DFT results

Compound, Space group, Method, Formation energy per atom [eV atom⁻¹]
YRuWO6, Pna21, DFT (r2SCAN), -2.4